Relaxed structures from a DFT study of C on P's site at the In core of the 90° Shockley partial in InP (F-43m)

They can include metastable forms and reference structures, such as a clean host or a free molecule. Learned potentials proposed many of the starting structures, and made any amorphous part.

The defect in the dipole's cell (CIn288P287, charge +2, net moment 1 μB), relaxed in r2SCAN:
576
Lattice="20.4103 -20.5032 0.021 22.9027 20.5032 -0.0398 0 0 16.707" pbc="T T T"
In 23.627 -16.653 0.021
P 16.283 -14.094 0.013
P 23.515 -14.096 0.01
In 18.702 -13.238 0.012
P 11.414 -10.677 0.026
In 8.959 -6.369 0.02
In 30.705 -6.426 0.018
P 30.783 -3.861 0.003
P 37.699 -3.924 -0.002
P 8.875 -3.8 0.024
In 3.969 -2.984 0.016
In 1.13 0.431 0.014
P 36.883 2.935 -0.006
In 39.299 3.849 -0.024
P 17.39 6.393 -0.009
P 24.587 6.421 -0.012
P 31.876 6.356 0.038
In 19.789 7.249 -0.014
In 34.303 7.24 -0.005
In 27.011 7.266 -0.003
P 12.652 9.804 -0.016
P 19.824 9.807 -0.003
P 27.051 9.828 -0.007
In 15.045 10.642 0.026
In 22.22 10.681 -0.013
In 29.471 10.683 0.01
P 22.18 13.242 -0.016
P 29.449 13.252 -0.01
In 17.396 14.032 -0.007
In 24.585 14.099 -0.019
P 24.463 16.658 -0.033
In 19.646 17.497 -0.03
P 3.564 -0.442 0.088
In 8.304 0.43 0.06
In 31.859 3.776 0.11
P 15.009 13.186 0.083
In 33.187 -3.084 0.285
P 33.937 -0.613 0.9
P 36.01 -0.626 1.743
In 13.953 3.852 1.812
In 11.528 0.667 1.941
In 12.663 -6.341 2.041
P 12.732 -3.752 1.958
In 15.225 -2.93 2.015
P 30.044 -0.497 1.998
P 15.712 -0.376 2.003
P 22.931 -0.43 2.043
In 25.377 0.448 1.98
In 40.866 0.449 2.047
P 18.407 3.002 2.015
P 11.47 3.156 2.027
In 20.828 3.854 2.043
P 13.846 6.401 2.046
In 9.06 7.303 2.026
P 17.636 -17.507 2.095
In 20.046 -16.647 2.103
P 19.917 -14.092 2.098
P 27.088 -14.055 2.074
In 15.03 -13.275 2.102
In 22.322 -13.239 2.098
P 15.036 -10.693 2.097
P 22.287 -10.683 2.088
P 29.449 -10.664 2.075
In 31.862 -9.889 2.085
In 10.207 -9.784 2.119
In 17.462 -9.829 2.096
In 24.685 -9.818 2.088
P 31.847 -7.354 2.089
P 17.516 -7.257 2.094
P 24.72 -7.263 2.08
P 10.223 -7.193 2.108
In 19.946 -6.41 2.084
In 27.119 -6.416 2.08
P 27.223 -3.859 2.067
P 5.233 -3.816 2.115
P 20.095 -3.847 2.08
In 36.518 -3.139 2.101
In 22.523 -2.971 2.068
In 29.622 -3.038 2.087
In 7.649 -2.921 2.145
In 4.823 0.437 2.143
In 18.188 0.456 2.06
P 4.41 2.978 2.083
P 25.686 2.994 2.053
In 35.545 3.714 2.081
In 28.148 3.822 2.067
In 6.764 3.906 2.051
P 35.506 6.312 2.071
P 20.98 6.406 2.073
P 28.231 6.389 2.078
In 30.667 7.23 2.131
In 16.226 7.27 2.071
In 23.386 7.277 2.074
P 16.241 9.811 2.108
P 23.428 9.836 2.077
P 30.698 9.813 2.098
In 18.634 10.662 2.085
In 25.84 10.695 2.079
P 18.588 13.214 2.089
P 25.813 13.258 2.073
In 20.974 14.087 2.074
In 28.228 14.122 2.08
P 20.846 16.644 2.059
In 23.233 17.512 2.054
P 22.868 20.061 2.061
In 34.227 -6.532 2.218
P 33.029 2.883 2.248
P 7.304 -0.37 2.261
P 34.168 -3.996 2.407
In 32.349 0.415 2.645
P 12.366 -0.492 4.009
In 28.822 0.427 4.032
In 37.094 0.427 3.994
P 16.406 -3.772 4.147
In 11.598 -2.974 4.117
P 26.433 -0.438 4.118
P 39.579 -0.435 4.063
In 21.746 0.446 4.136
P 14.908 3.034 4.069
P 22.03 2.994 4.13
In 39.296 3.836 4.136
In 17.317 3.85 4.145
In 24.465 3.856 4.135
In 10.269 4.008 4.146
P 10.257 6.526 4.125
In 12.674 7.271 4.128
P 24.45 16.653 4.147
In 19.645 17.528 4.135
P 21.244 -17.518 4.19
In 23.64 -16.657 4.196
P 16.279 -14.107 4.185
P 23.514 -14.105 4.186
In 18.699 -13.248 4.185
In 25.903 -13.243 4.18
P 11.418 -10.688 4.198
P 18.677 -10.685 4.179
P 25.856 -10.694 4.175
In 28.249 -9.861 4.168
In 13.833 -9.787 4.177
In 21.092 -9.833 4.177
P 21.139 -7.273 4.168
P 28.249 -7.322 4.17
P 13.861 -7.197 4.159
In 30.662 -6.588 4.183
In 16.302 -6.356 4.164
In 23.545 -6.404 4.166
In 9.018 -6.273 4.202
P 30.641 -4.066 4.161
P 37.71 -3.901 4.202
P 23.682 -3.847 4.156
P 9.044 -3.659 4.211
In 3.948 -2.988 4.194
In 18.888 -2.974 4.154
In 26.089 -2.984 4.153
P 3.591 -0.439 4.197
P 19.29 -0.432 4.168
In 1.169 0.436 4.165
In 14.729 0.505 4.178
P 29.344 2.947 4.177
P 36.855 2.97 4.15
P 7.903 3.111 4.156
P 31.872 6.347 4.243
P 17.399 6.403 4.163
P 24.595 6.417 4.155
In 34.305 7.225 4.166
In 19.796 7.261 4.161
In 27.019 7.274 4.161
P 12.651 9.812 4.157
P 19.827 9.813 4.17
P 27.069 9.844 4.163
In 15.052 10.623 4.203
In 22.223 10.683 4.166
In 29.491 10.717 4.177
P 22.179 13.24 4.162
P 29.5 13.302 4.164
In 17.398 14.047 4.183
In 24.581 14.096 4.159
In 31.843 3.767 4.331
P 15.029 13.159 4.259
In 8.367 0.598 4.418
In 32.926 -3.121 4.485
P 32.249 -0.632 5.124
In 10.852 0.626 5.716
P 30.168 -0.631 5.943
P 36.129 -0.5 6.138
P 17.52 -7.242 6.241
P 20.092 -3.845 6.234
In 29.584 -3.126 6.235
In 22.52 -2.973 6.24
P 22.911 -0.43 6.226
In 40.836 0.434 6.153
In 25.331 0.463 6.225
P 18.463 2.984 6.243
P 25.659 3.006 6.235
P 11.434 3.068 6.189
In 13.806 3.917 6.179
In 20.879 3.852 6.236
In 28.108 3.852 6.234
P 20.988 6.407 6.248
P 13.837 6.45 6.231
In 9.064 7.305 6.232
In 23.395 7.271 6.244
P 25.804 13.243 6.246
In 20.978 14.1 6.247
In 28.217 14.099 6.248
P 20.843 16.659 6.227
In 23.232 17.526 6.233
P 22.875 20.078 6.204
P 17.613 -17.517 6.268
In 20.031 -16.66 6.277
P 19.907 -14.102 6.276
P 27.091 -14.058 6.283
In 22.315 -13.25 6.275
In 15.072 -13.231 6.274
P 15.053 -10.662 6.262
P 22.28 -10.692 6.268
P 29.453 -10.661 6.261
In 31.865 -9.881 6.273
In 10.21 -9.788 6.286
In 17.475 -9.81 6.26
In 24.678 -9.828 6.262
P 24.707 -7.275 6.258
P 31.851 -7.341 6.29
P 10.226 -7.196 6.285
In 19.95 -6.405 6.25
In 27.109 -6.445 6.26
In 12.666 -6.338 6.273
P 27.188 -3.892 6.254
P 5.207 -3.847 6.274
P 12.737 -3.746 6.285
In 36.511 -3.048 6.274
In 7.612 -2.939 6.284
In 15.234 -2.94 6.28
In 4.665 0.434 6.329
In 18.133 0.445 6.276
P 4.403 2.987 6.272
In 35.639 3.839 6.28
In 6.769 3.901 6.27
P 28.219 6.411 6.257
P 35.556 6.4 6.257
In 16.239 7.266 6.255
In 30.653 7.256 6.306
P 16.244 9.809 6.291
P 23.429 9.83 6.252
P 30.693 9.831 6.272
In 18.639 10.659 6.259
In 25.841 10.682 6.252
P 18.598 13.208 6.263
In 34.239 -6.524 6.362
P 7.053 -0.433 6.369
P 15.658 -0.391 6.357
P 33.215 2.939 6.43
P 34.193 -3.981 6.481
In 33.846 0.463 6.819
P 10.693 -0.428 8.095
P 26.623 -0.426 8.239
In 29.117 0.437 8.181
In 37.37 0.403 8.171
In 28.279 -9.807 8.349
P 21.134 -7.261 8.345
P 13.892 -7.243 8.338
In 16.33 -6.405 8.344
In 23.544 -6.396 8.345
P 16.472 -3.841 8.331
P 23.686 -3.833 8.332
In 18.924 -2.995 8.334
In 26.095 -2.956 8.332
In 11.288 -2.944 8.286
P 19.347 -0.457 8.313
P 39.762 -0.449 8.287
In 21.759 0.448 8.311
P 36.883 2.935 8.348
P 7.95 2.996 8.345
P 22.055 2.994 8.329
P 29.373 2.978 8.304
P 14.938 3.153 8.334
In 39.299 3.85 8.33
In 10.293 3.933 8.286
In 17.36 3.905 8.334
In 24.477 3.87 8.33
P 17.425 6.443 8.348
P 24.589 6.424 8.34
P 10.26 6.466 8.31
In 34.301 7.239 8.349
In 12.66 7.273 8.326
In 19.824 7.284 8.34
In 27.012 7.266 8.349
P 12.653 9.806 8.337
P 27.05 9.828 8.347
In 22.234 10.695 8.341
P 29.444 13.247 8.344
P 22.185 13.253 8.338
In 17.397 14.034 8.346
In 24.589 14.105 8.335
P 24.463 16.663 8.321
In 19.646 17.498 8.324
P 21.238 -17.517 8.367
In 23.633 -16.653 8.378
P 16.283 -14.094 8.367
P 23.518 -14.096 8.365
In 18.702 -13.235 8.365
In 25.898 -13.197 8.357
P 11.413 -10.679 8.38
P 18.672 -10.67 8.355
P 25.878 -10.65 8.352
In 13.839 -9.818 8.358
In 21.089 -9.824 8.354
P 28.304 -7.256 8.351
In 8.954 -6.378 8.375
In 30.709 -6.436 8.37
P 30.785 -3.868 8.356
P 37.699 -3.923 8.351
P 8.865 -3.811 8.38
In 3.969 -2.98 8.372
P 3.566 -0.438 8.443
In 1.131 0.432 8.368
In 8.245 0.438 8.438
P 31.875 6.355 8.391
P 19.837 9.834 8.351
In 15.048 10.64 8.38
In 29.47 10.68 8.363
P 15.01 13.185 8.437
In 14.64 0.649 8.469
In 31.856 3.775 8.462
In 33.188 -3.085 8.638
P 33.936 -0.614 9.254
In 11.947 0.64 10.009
P 36.01 -0.626 10.096
P 12.743 -3.744 10.306
P 30.042 -0.497 10.35
In 25.385 0.452 10.329
P 17.637 -17.506 10.448
P 27.091 -14.056 10.433
P 22.287 -10.681 10.441
P 29.453 -10.667 10.432
In 31.867 -9.898 10.447
In 17.461 -9.828 10.449
In 24.685 -9.817 10.441
P 31.849 -7.361 10.445
P 17.514 -7.255 10.447
P 24.719 -7.261 10.432
In 19.944 -6.412 10.436
In 27.119 -6.415 10.433
In 12.666 -6.332 10.395
P 27.222 -3.857 10.419
P 20.094 -3.849 10.432
In 15.254 -2.961 10.399
In 22.522 -2.969 10.42
In 29.622 -3.039 10.438
P 15.839 -0.446 10.426
P 22.943 -0.428 10.384
In 18.248 0.448 10.403
In 40.868 0.449 10.402
P 4.417 2.98 10.442
P 18.483 2.993 10.421
P 25.686 2.998 10.412
P 11.429 3.093 10.394
In 35.543 3.714 10.434
In 28.148 3.824 10.422
In 6.775 3.905 10.417
In 20.889 3.863 10.422
P 35.505 6.312 10.425
P 20.994 6.416 10.43
P 28.232 6.391 10.432
P 13.843 6.5 10.437
In 9.065 7.3 10.393
In 16.254 7.28 10.446
In 23.398 7.285 10.431
P 23.434 9.843 10.432
In 18.64 10.673 10.442
In 25.845 10.698 10.434
P 18.591 13.223 10.444
P 25.815 13.261 10.427
In 20.977 14.092 10.429
In 28.23 14.123 10.435
P 20.847 16.648 10.413
In 23.234 17.515 10.409
P 22.871 20.063 10.417
In 20.047 -16.645 10.456
P 19.917 -14.091 10.451
In 15.029 -13.275 10.456
In 22.322 -13.238 10.452
P 15.035 -10.693 10.453
In 10.209 -9.782 10.473
P 10.226 -7.191 10.461
P 5.234 -3.816 10.469
In 36.518 -3.139 10.455
In 7.652 -2.922 10.506
In 4.814 0.437 10.507
In 13.798 3.982 10.466
In 30.668 7.231 10.485
P 16.248 9.82 10.463
P 30.699 9.814 10.452
In 34.228 -6.533 10.572
P 7.287 -0.375 10.64
P 33.027 2.883 10.601
P 34.168 -3.997 10.761
In 32.347 0.415 10.997
P 12.385 -0.447 12.289
In 37.094 0.427 12.347
P 39.579 -0.435 12.416
In 28.822 0.428 12.385
P 21.244 -17.518 12.544
P 16.279 -14.107 12.538
P 23.514 -14.105 12.54
In 18.698 -13.247 12.537
In 25.903 -13.242 12.535
P 18.676 -10.685 12.532
P 25.855 -10.693 12.528
In 28.25 -9.861 12.523
In 13.832 -9.783 12.532
In 21.091 -9.832 12.529
P 21.138 -7.271 12.522
P 28.248 -7.322 12.522
P 13.861 -7.192 12.515
In 30.662 -6.588 12.535
In 16.308 -6.369 12.53
In 23.544 -6.402 12.519
P 30.64 -4.065 12.513
P 16.421 -3.791 12.533
P 23.681 -3.844 12.508
In 3.95 -2.989 12.548
In 18.899 -2.981 12.514
In 26.089 -2.981 12.505
In 11.625 -2.92 12.46
P 19.357 -0.446 12.508
P 26.432 -0.434 12.473
In 1.17 0.436 12.524
In 21.793 0.448 12.492
In 14.757 0.482 12.522
P 29.345 2.948 12.532
P 22.043 2.998 12.521
P 36.854 2.97 12.503
P 7.916 3.108 12.525
In 17.315 3.847 12.513
In 39.296 3.836 12.489
In 24.474 3.86 12.504
In 10.293 3.984 12.527
P 17.404 6.403 12.532
P 24.6 6.421 12.513
P 10.263 6.509 12.485
In 34.306 7.226 12.52
In 12.671 7.28 12.549
In 19.799 7.262 12.519
In 27.023 7.278 12.517
P 12.65 9.82 12.533
P 19.829 9.815 12.525
P 27.072 9.847 12.518
In 22.225 10.684 12.521
In 29.495 10.722 12.531
P 22.18 13.241 12.516
P 29.507 13.307 12.517
In 17.399 14.049 12.539
In 24.582 14.097 12.513
P 24.451 16.654 12.501
In 19.645 17.529 12.489
In 23.64 -16.657 12.55
P 11.418 -10.687 12.553
In 9.026 -6.262 12.553
P 37.71 -3.899 12.556
P 9.065 -3.648 12.561
P 3.592 -0.44 12.564
P 14.912 3.025 12.551
P 31.873 6.348 12.597
In 15.053 10.626 12.56
P 15.029 13.162 12.614
In 31.843 3.768 12.685
In 32.926 -3.12 12.838
In 8.376 0.593 12.784
P 32.248 -0.632 13.477
In 10.889 0.678 14.018
P 30.168 -0.63 14.296
P 36.129 -0.499 14.491
In 40.834 0.434 14.507
P 17.612 -17.517 14.621
In 20.029 -16.66 14.629
P 19.906 -14.102 14.629
P 27.09 -14.059 14.637
In 15.072 -13.231 14.627
In 22.313 -13.249 14.628
P 15.053 -10.661 14.615
P 22.278 -10.691 14.621
P 29.452 -10.664 14.615
In 31.858 -9.868 14.639
In 10.213 -9.782 14.64
In 17.478 -9.816 14.618
In 24.676 -9.826 14.614
P 24.706 -7.273 14.61
P 31.847 -7.331 14.647
P 10.231 -7.189 14.638
P 17.525 -7.25 14.605
In 19.953 -6.407 14.608
In 27.108 -6.444 14.612
In 12.667 -6.319 14.625
P 27.187 -3.891 14.606
P 5.212 -3.847 14.627
P 20.099 -3.847 14.595
P 12.734 -3.721 14.641
In 29.582 -3.125 14.587
In 22.527 -2.973 14.598
In 36.511 -3.047 14.628
In 7.621 -2.946 14.629
P 22.921 -0.432 14.597
In 18.211 0.454 14.588
In 25.338 0.463 14.588
P 4.402 2.984 14.627
P 18.413 3.001 14.641
P 25.667 3.006 14.599
P 11.512 3.088 14.565
In 35.639 3.839 14.634
In 6.765 3.9 14.625
In 20.835 3.85 14.612
In 28.113 3.853 14.592
P 13.851 6.385 14.613
P 20.983 6.403 14.605
P 28.222 6.413 14.613
P 35.556 6.4 14.61
In 9.067 7.299 14.588
In 16.223 7.27 14.623
In 23.39 7.269 14.601
P 16.243 9.811 14.645
P 23.427 9.828 14.607
P 30.696 9.835 14.626
In 18.638 10.655 14.615
In 25.839 10.681 14.606
P 18.598 13.205 14.617
P 25.805 13.242 14.6
In 20.977 14.098 14.602
In 28.218 14.098 14.6
P 20.843 16.657 14.581
In 23.231 17.524 14.587
P 22.872 20.076 14.559
In 34.238 -6.521 14.716
In 15.235 -2.941 14.656
P 7.07 -0.442 14.733
P 15.74 -0.392 14.678
In 4.678 0.432 14.692
In 30.655 7.259 14.661
P 34.192 -3.979 14.834
P 33.216 2.939 14.783
In 13.951 3.822 14.808
In 33.846 0.464 15.172
P 10.83 -0.372 16.479
In 29.119 0.436 16.538
In 37.369 0.403 16.525
P 39.76 -0.45 16.641
P 26.626 -0.428 16.602
In 10.283 3.927 16.614
P 21.234 -17.519 16.72
In 25.894 -13.196 16.708
P 18.674 -10.675 16.712
P 25.875 -10.649 16.704
In 13.84 -9.815 16.71
In 21.09 -9.825 16.709
In 28.275 -9.806 16.699
P 21.137 -7.263 16.701
P 28.303 -7.255 16.703
P 13.891 -7.238 16.687
In 16.331 -6.405 16.702
In 23.547 -6.398 16.7
P 16.479 -3.84 16.695
P 23.689 -3.836 16.689
In 18.931 -2.985 16.69
In 26.098 -2.957 16.688
In 11.294 -2.917 16.655
P 19.333 -0.448 16.685
In 21.749 0.444 16.677
In 15.091 1.016 16.674
P 7.949 2.986 16.694
P 22.043 2.99 16.684
P 29.378 2.977 16.659
C 14.949 3.155 16.67
In 17.074 3.849 16.68
In 24.466 3.868 16.685
P 10.268 6.465 16.662
In 12.676 7.27 16.676
